Simulation summary

| crystal | system | theory | remark | nuclear quadrupole coupling constant C_Q of ¹⁷O [MHz] | asymmetry parameter η of the electric field gradient tensor |
|---|---|---|---|---|---|
| amorphous InGaZnO4 cooled from the melt at 270 K/ps | O atom (bonded to 2 In and 1 Ga; 3.27 Å from the defect) at interstitial H (charge +1; as a hydroxyl; nearest metals Zn at 2.6 Å, Zn at 2.6 Å, Zn at 2.7 Å, In at 2.9 Å and Ga at 3.1 Å) | r²SCAN | such values missed their lab check; a learned potential made the glass | 4.09 | 0.86 |